Relaxed structures from a DFT study of interstitial Pd at the perfect screw dislocation in Si (Fd-3m)

They can include metastable forms and reference structures, such as a clean host or a free molecule. Learned potentials proposed many of the starting structures, and made any amorphous part.

The defect in the dipole's cell (PdSi576), relaxed in r2SCAN:
577
Lattice="20.3435 -18.8596 1.9249 19.8426 18.8596 -1.9245 0 0 15.3992" pbc="T T T"
Si 28.891 9.813 -0.96
Si 13.284 8.966 -0.687
Si 26.655 9.075 -0.735
Si 13.278 6.61 -0.623
Si 15.503 9.773 -0.55
Si 24.411 13.01 -0.576
Si 17.761 5.877 -0.459
Si 24.44 5.921 -0.533
Si 19.972 9.041 -0.493
Si 22.193 9.847 -0.537
Si 15.503 12.131 -0.518
Si 22.188 12.205 -0.485
Si 19.979 6.685 -0.45
Si 17.721 12.934 -0.444
Si 17.788 3.523 -0.319
Si 17.701 15.289 -0.313
Si 19.912 16.106 -0.292
Si 26.647 -0.423 0.05
Si 15.733 0.364 -0.026
Si 39.063 0.387 0.007
Si 19.852 18.457 -0.047
Si 13.569 -0.453 0.05
Si 5.597 0.441 0.08
Si 28.809 0.544 0.338
Si 24.645 -3.508 0.407
Si 13.504 -2.812 0.36
Si 5.487 2.785 0.358
Si 34.546 3.469 0.387
Si 32.333 2.645 0.51
Si 11.319 -3.703 0.643
Si 26.88 -2.734 0.559
Si 7.718 3.509 0.609
Si 11.307 -6.022 0.716
Si 7.711 5.884 0.705
Si 29.145 -6.673 0.846
Si 30.02 6.667 0.838
Si 29.145 -9.036 0.923
Si 30.024 9.026 0.915
Si 9.055 -6.688 1.041
Si 9.926 9.016 0.975
Si 9.926 6.652 1.053
Si 31.359 -5.899 1.189
Si 27.764 6.012 1.167
Si 12.161 9.762 1.194
Si 25.544 9.85 1.238
Si 31.352 -3.523 1.284
Si 27.778 3.7 1.274
Si 14.408 5.845 1.348
Si 25.544 12.214 1.299
Si 6.763 -2.665 1.377
Si 12.203 2.677 1.351
Si 16.63 6.646 1.44
Si 23.32 6.708 1.399
Si 16.625 9.003 1.391
Si 23.316 9.066 1.37
Si 18.845 9.808 1.432
Si 14.38 12.914 1.395
Si 4.544 -3.487 1.499
Si 33.584 -2.801 1.532
Si 14.422 3.487 1.494
Si 21.101 5.904 1.481
Si 18.838 12.163 1.475
Si 21.056 12.969 1.463
Si 10.285 -0.551 1.603
Si 18.911 2.735 1.64
Si 25.539 2.777 1.563
Si 21.123 3.547 1.617
Si 21.028 15.323 1.603
Si 33.472 -0.457 1.806
Si 23.314 -0.398 1.939
Si 2.198 0.417 1.905
Si 12.403 0.353 1.884
Si 18.984 0.385 1.91
Si 25.48 0.399 1.889
Si 35.699 0.36 1.907
Si 16.778 -0.432 1.958
Si 6.676 -0.34 2.027
Si 19.162 -16.121 2.177
Si 21.372 -15.305 2.2
Si 21.273 -3.548 2.215
Si 16.831 -2.785 2.189
Si 21.349 -12.95 2.332
Si 19.086 -6.704 2.34
Si 14.619 -3.59 2.291
Si 23.483 -2.736 2.268
Si 35.668 2.703 2.264
Si 4.363 3.575 2.284
Si 16.884 -12.221 2.37
Si 23.568 -12.148 2.409
Si 16.876 -9.863 2.422
Si 23.566 -9.791 2.443
Si 19.097 -9.059 2.382
Si 14.632 -5.944 2.419
Si 21.304 -5.9 2.354
Si 14.661 -13.027 2.457
Si 25.791 -6.631 2.522
Si 10.154 -2.775 2.51
Si 31.156 3.476 2.545
Si 12.416 -9.091 2.619
Si 25.786 -8.985 2.583
Si 12.417 -6.742 2.628
Si 28.049 -3.51 2.605
Si 28.031 -5.875 2.715
Si 8.813 2.867 2.655
Si 31.152 5.842 2.689
Si 28.793 0.553 2.836
Si 8.71 0.561 2.931
Si 28.893 9.826 2.896
Si 7.934 -5.868 3.033
Si 11.058 5.849 3.046
Si 32.508 -6.747 3.112
Si 28.913 2.854 3.104
Si 26.661 9.075 3.143
Si 7.946 -3.499 3.153
Si 30.253 -2.776 3.237
Si 11.06 3.482 3.184
Si 13.282 6.636 3.232
Si 26.659 6.718 3.154
Si 13.277 8.998 3.169
Si 24.434 5.94 3.324
Si 15.503 9.782 3.299
Si 22.19 9.84 3.309
Si 15.497 12.138 3.331
Si 24.408 13 3.262
Si 34.712 -3.59 3.449
Si 17.754 5.869 3.388
Si 19.974 6.678 3.395
Si 19.969 9.034 3.354
Si 22.186 12.197 3.361
Si 17.716 12.942 3.407
Si 3.395 -2.718 3.481
Si 15.56 2.698 3.476
Si 17.776 3.513 3.526
Si 24.434 3.588 3.469
Si 17.694 15.298 3.54
Si 36.925 -2.785 3.551
Si 22.231 2.765 3.568
Si 19.905 16.11 3.562
Si 26.761 -0.357 3.747
Si 3.242 -0.378 3.82
Si 36.875 -0.431 3.781
Si 15.603 0.355 3.832
Si 22.279 0.414 3.846
Si 39.082 0.386 3.832
Si 19.832 18.459 3.827
Si 13.378 -0.46 3.932
Si 20.092 -0.404 3.867
Si 5.407 0.436 3.898
Si 32.497 0.355 3.855
Si 22.497 -16.093 4.099
Si 18.04 -15.345 4.138
Si 17.949 -3.571 4.129
Si 20.16 -2.756 4.11
Si 30.381 -0.554 4.146
Si 13.489 -2.805 4.209
Si 5.475 2.795 4.209
Si 34.523 3.486 4.246
Si 18.009 -12.988 4.274
Si 24.689 -12.931 4.336
Si 20.229 -12.18 4.267
Si 20.222 -9.823 4.309
Si 15.754 -6.728 4.332
Si 22.437 -6.661 4.304
Si 17.972 -5.926 4.259
Si 24.634 -3.493 4.254
Si 13.54 -12.246 4.429
Si 15.757 -9.085 4.363
Si 22.444 -9.019 4.353
Si 24.66 -5.854 4.403
Si 26.857 -2.679 4.378
Si 32.301 2.681 4.381
Si 26.911 -12.151 4.509
Si 13.539 -9.892 4.497
Si 26.912 -9.796 4.524
Si 11.258 -3.528 4.457
Si 7.659 3.685 4.495
Si 11.266 -5.902 4.553
Si 7.671 6.004 4.572
Si 29.15 -6.691 4.704
Si 30.018 6.648 4.681
Si 29.142 -9.048 4.773
Si 9.931 9.022 4.828
Si 30.019 9.012 4.759
Si 9.05 -6.67 4.899
Si 9.923 6.665 4.899
Si 31.401 -6.024 5.025
Si 27.801 5.884 5.031
Si 31.416 -3.705 5.102
Si 27.805 3.509 5.136
Si 12.159 9.776 5.073
Si 25.53 9.875 5.085
Si 6.773 -2.697 5.197
Si 12.211 2.648 5.228
Si 14.406 5.833 5.195
Si 16.625 9.001 5.238
Si 23.31 9.071 5.221
Si 25.53 12.228 5.152
Si 4.551 -3.503 5.336
Si 14.429 3.47 5.346
Si 21.092 5.908 5.331
Si 16.628 6.642 5.289
Si 23.309 6.714 5.253
Si 18.847 9.808 5.278
Si 18.842 12.165 5.32
Si 14.383 12.913 5.255
Si 21.061 12.976 5.308
Si 33.6 -2.813 5.381
Si 25.575 2.783 5.377
Si 21.039 15.331 5.447
Si 8.69 0.531 5.452
Si 18.898 2.736 5.487
Si 21.107 3.553 5.466
Si 33.664 -0.453 5.688
Si 6.572 -0.373 5.731
Si 18.96 0.384 5.737
Si 25.681 0.439 5.679
Si 16.773 -0.436 5.762
Si 23.457 -0.376 5.772
Si 2.197 0.415 5.804
Si 35.83 0.361 5.765
Si 12.299 0.322 5.878
Si 19.172 -16.124 6.023
Si 21.382 -15.314 6.047
Si 16.823 -2.786 6.029
Si 14.613 -3.596 6.136
Si 21.287 -3.531 6.069
Si 23.504 -2.718 6.124
Si 35.68 2.702 6.101
Si 4.362 3.574 6.14
Si 21.356 -12.958 6.18
Si 16.884 -12.213 6.222
Si 19.1 -9.051 6.234
Si 19.092 -6.695 6.194
Si 21.312 -5.888 6.205
Si 14.663 -13.016 6.319
Si 23.574 -12.155 6.259
Si 16.878 -9.855 6.274
Si 23.567 -9.799 6.292
Si 14.63 -5.951 6.26
Si 12.407 -9.092 6.44
Si 25.793 -9.017 6.426
Si 12.407 -6.735 6.43
Si 25.787 -6.655 6.365
Si 28.01 -3.506 6.419
Si 8.822 2.753 6.362
Si 31.124 3.48 6.427
Si 10.164 -2.884 6.503
Si 31.136 5.85 6.547
Si 28.012 -5.872 6.555
Si 30.361 -0.581 6.665
Si 28.89 9.813 6.739
Si 10.266 -0.578 6.781
Si 7.918 -5.864 6.891
Si 30.258 -2.888 6.941
Si 11.042 5.844 6.889
Si 32.504 -6.729 7.011
Si 7.916 -3.498 7.031
Si 11.029 3.476 7.007
Si 26.652 6.728 6.954
Si 13.284 8.965 7.014
Si 26.655 9.076 6.963
Si 28.916 2.758 7.081
Si 13.279 6.61 7.077
Si 15.504 9.773 7.149
Si 24.411 13.012 7.123
Si 17.758 5.879 7.239
Si 24.436 5.931 7.162
Si 19.975 6.687 7.247
Si 19.97 9.043 7.205
Si 22.189 9.855 7.158
Si 15.504 12.13 7.182
Si 22.186 12.21 7.212
Si 34.711 -3.593 7.305
Si 3.414 -2.719 7.322
Si 15.573 2.706 7.333
Si 24.442 3.575 7.285
Si 17.722 12.934 7.256
Si 36.921 -2.783 7.412
Si 22.231 2.767 7.403
Si 17.78 3.524 7.379
Si 17.702 15.289 7.386
Si 19.913 16.106 7.407
Si 32.397 0.321 7.561
Si 22.282 0.414 7.644
Si 3.372 -0.376 7.677
Si 20.076 -0.403 7.69
Si 26.663 -0.37 7.72
Si 36.875 -0.434 7.679
Si 15.73 0.364 7.674
Si 39.064 0.386 7.706
Si 19.852 18.457 7.653
Si 13.567 -0.454 7.75
Si 5.597 0.441 7.779
Si 22.494 -16.091 7.96
Si 18.046 -15.338 7.98
Si 17.941 -3.565 7.976
Si 20.153 -2.753 7.956
Si 28.784 0.534 7.989
Si 18.016 -12.984 8.12
Si 20.234 -12.178 8.112
Si 17.965 -5.921 8.108
Si 24.645 -3.504 8.106
Si 13.503 -2.813 8.06
Si 5.488 2.786 8.058
Si 34.529 3.471 8.082
Si 24.692 -12.93 8.196
Si 20.224 -9.823 8.156
Si 15.752 -9.083 8.213
Si 22.445 -9.019 8.201
Si 15.746 -6.725 8.183
Si 22.438 -6.663 8.153
Si 24.661 -5.863 8.249
Si 26.866 -2.696 8.25
Si 32.31 2.647 8.202
Si 13.526 -12.231 8.282
Si 13.524 -9.867 8.345
Si 11.318 -3.703 8.342
Si 7.719 3.509 8.309
Si 26.906 -12.129 8.407
Si 26.909 -9.779 8.401
Si 11.306 -6.022 8.416
Si 7.712 5.883 8.405
Si 29.146 -6.674 8.546
Si 30.016 6.67 8.539
Si 29.146 -9.037 8.623
Si 30.022 9.029 8.616
Si 9.055 -6.687 8.74
Si 9.927 9.015 8.675
Si 9.926 6.651 8.752
Si 31.36 -5.903 8.89
Si 27.754 3.69 8.949
Si 27.763 6.008 8.866
Si 12.162 9.76 8.895
Si 25.544 9.855 8.934
Si 31.353 -3.528 8.987
Si 14.408 5.845 9.048
Si 25.544 12.218 8.997
Si 6.763 -2.664 9.076
Si 12.202 2.677 9.052
Si 16.63 6.647 9.14
Si 23.312 6.727 9.086
Si 16.624 9.003 9.091
Si 23.312 9.079 9.063
Si 18.845 9.808 9.132
Si 14.381 12.912 9.095
Si 4.544 -3.485 9.198
Si 33.586 -2.806 9.23
Si 25.567 2.796 9.204
Si 14.421 3.487 9.194
Si 21.098 5.909 9.178
Si 18.838 12.163 9.175
Si 21.056 12.97 9.164
Si 10.284 -0.55 9.302
Si 18.902 2.737 9.335
Si 21.11 3.552 9.308
Si 21.029 15.323 9.304
Si 33.479 -0.462 9.505
Si 23.333 -0.379 9.626
Si 2.199 0.417 9.605
Si 12.403 0.353 9.584
Si 18.983 0.386 9.608
Si 25.498 0.439 9.55
Si 35.703 0.359 9.606
Si 16.778 -0.432 9.657
Si 6.676 -0.339 9.726
Si 19.165 -16.121 9.874
Si 21.375 -15.305 9.898
Si 21.279 -3.538 9.914
Si 16.831 -2.784 9.889
Si 21.351 -12.95 10.031
Si 19.089 -6.7 10.04
Si 14.619 -3.589 9.991
Si 23.489 -2.721 9.964
Si 35.671 2.704 9.951
Si 4.364 3.575 9.984
Si 16.884 -12.22 10.069
Si 23.569 -12.147 10.108
Si 16.876 -9.861 10.121
Si 23.567 -9.789 10.142
Si 19.098 -9.056 10.081
Si 14.631 -5.944 10.119
Si 21.307 -5.893 10.053
Si 14.66 -13.026 10.157
Si 25.791 -6.627 10.22
Si 10.154 -2.774 10.21
Si 31.156 3.48 10.243
Si 12.414 -9.091 10.318
Si 25.787 -8.982 10.282
Si 12.417 -6.743 10.328
Si 28.041 -3.498 10.293
Si 28.03 -5.865 10.408
Si 8.813 2.867 10.356
Si 31.154 5.846 10.388
Si 28.802 0.565 10.508
Si 8.71 0.561 10.631
Si 28.893 9.83 10.595
Si 7.935 -5.867 10.732
Si 11.059 5.849 10.746
Si 32.509 -6.748 10.813
Si 28.908 2.869 10.789
Si 26.66 6.726 10.849
Si 26.661 9.08 10.839
Si 7.946 -3.498 10.852
Si 30.249 -2.77 10.932
Si 11.06 3.482 10.885
Si 13.282 6.635 10.933
Si 13.277 8.998 10.87
Si 24.428 5.967 11.006
Si 15.503 9.782 11
Si 22.191 9.839 11.011
Si 15.497 12.138 11.032
Si 24.408 12.999 10.963
Si 34.714 -3.592 11.149
Si 24.408 3.622 11.07
Si 17.754 5.87 11.088
Si 19.974 6.679 11.096
Si 19.969 9.035 11.054
Si 22.186 12.197 11.062
Si 17.716 12.942 11.108
Si 3.395 -2.717 11.181
Si 15.56 2.698 11.176
Si 17.775 3.513 11.226
Si 17.693 15.298 11.241
Si 36.926 -2.785 11.251
Si 22.222 2.771 11.253
Si 19.905 16.109 11.263
Si 26.773 -0.344 11.413
Si 3.242 -0.377 11.52
Si 36.877 -0.432 11.481
Si 15.604 0.356 11.532
Si 22.288 0.422 11.537
Si 39.083 0.385 11.532
Si 19.832 18.459 11.528
Si 13.379 -0.46 11.632
Si 20.099 -0.4 11.561
Si 32.504 0.346 11.552
Si 5.407 0.436 11.598
Si 22.498 -16.093 11.798
Si 18.042 -15.343 11.831
Si 17.952 -3.568 11.829
Si 20.163 -2.752 11.809
Si 30.378 -0.544 11.836
Si 13.49 -2.804 11.909
Si 5.474 2.795 11.909
Si 34.546 3.492 11.935
Si 18.012 -12.987 11.971
Si 24.689 -12.931 12.036
Si 20.231 -12.178 11.965
Si 20.223 -9.821 12.008
Si 15.756 -6.726 12.031
Si 22.44 -6.657 12.002
Si 17.974 -5.923 11.958
Si 24.638 -3.484 11.951
Si 13.541 -12.242 12.127
Si 15.759 -9.083 12.062
Si 22.445 -9.016 12.052
Si 24.662 -5.847 12.101
Si 26.859 -2.667 12.071
Si 32.335 2.676 12.052
Si 26.912 -12.15 12.208
Si 13.54 -9.889 12.196
Si 26.912 -9.795 12.223
Si 11.258 -3.526 12.157
Si 7.658 3.685 12.195
Si 11.266 -5.901 12.252
Si 7.67 6.004 12.271
Si 29.149 -6.688 12.398
Si 30.018 6.655 12.377
Si 29.142 -9.046 12.47
Si 9.93 9.025 12.526
Si 30.021 9.017 12.459
Si 9.051 -6.667 12.598
Si 9.923 6.667 12.598
Si 31.4 -6.02 12.723
Si 27.799 5.896 12.728
Si 31.412 -3.7 12.799
Si 27.829 3.535 12.825
Si 12.159 9.778 12.772
Si 25.53 9.873 12.785
Si 6.773 -2.697 12.897
Si 12.213 2.648 12.929
Si 14.408 5.832 12.895
Si 16.625 9.001 12.939
Si 23.312 9.067 12.922
Si 25.53 12.226 12.852
Si 4.551 -3.503 13.036
Si 25.519 2.835 12.953
Si 14.431 3.47 13.048
Si 21.093 5.909 13.03
Si 16.63 6.642 12.99
Si 23.313 6.709 12.954
Si 18.848 9.807 12.98
Si 18.842 12.164 13.021
Si 14.382 12.914 12.955
Si 21.062 12.973 13.011
Si 33.599 -2.815 13.079
Si 21.039 15.33 13.149
Si 8.691 0.531 13.152
Si 18.902 2.737 13.185
Si 21.111 3.555 13.163
Si 25.668 0.437 13.332
Si 33.665 -0.458 13.39
Si 6.572 -0.373 13.431
Si 18.966 0.385 13.434
Si 16.777 -0.434 13.46
Si 23.452 -0.37 13.474
Si 2.197 0.415 13.504
Si 35.83 0.36 13.465
Si 12.3 0.323 13.578
Si 19.171 -16.124 13.72
Si 21.381 -15.314 13.745
Si 16.825 -2.785 13.728
Si 14.615 -3.594 13.835
Si 21.292 -3.529 13.768
Si 23.508 -2.714 13.825
Si 35.685 2.701 13.799
Si 4.36 3.574 13.84
Si 21.356 -12.958 13.879
Si 16.89 -12.21 13.92
Si 19.102 -9.049 13.933
Si 19.094 -6.693 13.893
Si 21.314 -5.886 13.904
Si 14.669 -13.011 14.014
Si 23.575 -12.154 13.958
Si 16.881 -9.853 13.973
Si 23.567 -9.798 13.991
Si 14.632 -5.948 13.959
Si 12.409 -9.088 14.14
Si 25.794 -9.015 14.125
Si 12.409 -6.732 14.129
Si 25.788 -6.652 14.063
Si 28.015 -3.507 14.11
Si 8.822 2.754 14.062
Si 31.231 3.506 14.095
Si 10.164 -2.884 14.203
Si 31.15 5.868 14.24
Si 28.014 -5.872 14.251
Si 30.348 -0.567 14.356
Si 10.266 -0.578 14.481
Si 7.918 -5.863 14.591
Si 30.258 -2.877 14.637
Si 11.042 5.845 14.588
Si 32.503 -6.727 14.71
Si 7.916 -3.498 14.731
Si 11.029 3.477 14.706
Si 26.651 6.726 14.655
Si 29.09 2.845 14.823
Pd 26.83 2.072 14.857
Si 34.709 -3.592 15.005
Si 3.414 -2.72 15.023
Si 15.578 2.706 15.035
Si 24.436 3.565 14.971
Si 36.919 -2.783 15.112
Si 22.228 2.76 15.103
Si 32.391 0.322 15.256
Si 22.282 0.41 15.35
Si 3.372 -0.376 15.378
Si 20.076 -0.405 15.39
Si 36.873 -0.433 15.38
Si 22.491 -16.091 15.66
Si 18.049 -15.339 15.678
Si 17.942 -3.565 15.675
Si 20.154 -2.755 15.655
Si 18.016 -12.985 15.82
Si 20.234 -12.179 15.811
Si 17.967 -5.92 15.807
Si 24.691 -12.93 15.895
Si 20.224 -9.824 15.856
Si 15.757 -9.078 15.913
Si 22.445 -9.021 15.9
Si 15.748 -6.722 15.882
Si 22.437 -6.664 15.853
Si 24.661 -5.866 15.949
Si 13.539 -12.22 15.979
Si 13.53 -9.859 16.044
Si 26.906 -12.129 16.106
Si 26.909 -9.778 16.1
